DFT results

Within G0W0 with the Bethe-Salpeter equation (from r2SCAN), K₂HfF₆ in C2/c is found to have a lowest direct exciton energy (G0W0+BSE) of 8.34 eV and a calculated exciton binding energy E_b accounted for in the optical band gap of 3.01 eV.
Within r2SCAN meta-GGA, Ca₂Pd₂Ag(101) in Immm is found to have a surface formation energy of 1.0 J/m2.
Zr₂TaTe₆ in C2/m was studied in r2SCAN+rVV10, where its total magnetic moment per atom equals 0.0 μ_B/atom.
Within r2SCAN meta-GGA, Rb₂K₃AuAs₂ in P6₃/mmc is found to have a cell volume per atom of 36 Å^3/atom.
Within r2SCAN+rVV10, SnSe₂ in I4̄2d is found to have a modulus of rigidity of 11 GPa and an E of 28 GPa.
ZrMoN₂ in Pnma was studied in r2SCAN meta-GGA, where its modulus of rigidity equals 161 GPa and its E equals 407 GPa.
Within r2SCAN meta-GGA, Ga₇Ta₈ReF₄₈ in P1 is found to have a calculated electronic band gap of 1.2 eV.
Cs₆OBr₄ in R3̄c was studied in r2SCAN+rVV10, where its formation energy equals -1.8 eV/atom.